PET-MAD-S 1.6 (machine-learned potential) gives NbRu4Ti2W (Pmmm) a lowest zone-center optical phonon frequency (negative if imaginary) of -29.35 cm⁻¹.